Simulation summary

CdKP (space group P4/nmm, No. 129)
functional: BLYP
volume: 28.1 A^3/atom